| Compound | Space group | Case | Theory | Result |
|---|---|---|---|---|
| Ti2Ru2IrRhAl2 | I4mm | - | r²SCAN | average DOS within approximately ±0.4 eV of the Fermi level 0.261 states/eV per atom; Hill-averaged shear modulus GH 118.0 GPa; Young's modulus E in the Hill approximation 302.4 GPa; excess enthalpy over a mechanical mixture of P4mm TiRuRhAl and P4mm TiRuIrAl -4.925 meV atom⁻¹; ν_VRH 0.281; polycrystalline longitudinal sound velocity 6.346 km/s |
| rhombohedral Hf2Zr2CN3 | R3m | Sc_{Zr} center (next to 3 C and 3 N), 1 in 8 | GGA-PBEsol | average DOS within approximately ±0.4 eV of the Fermi level 0.272 states/eV per atom |
| WC-type niobium nitride | - | O_{i}^× center, 36-atom cell | GGA-PBEsol | average DOS within approximately ±0.4 eV of the Fermi level 0.118 states/eV per atom |
| tetragonal zirconium ruthenium oxide (ZrRuO4) | I41md | - | SCAN | average DOS within approximately ±0.4 eV of the Fermi level 0.495 states/eV per atom |